AlGaNP in Cm, -1% biaxial strain in the (010) plane | DFT (PBEsol) | m_e*: 0.15 mₑ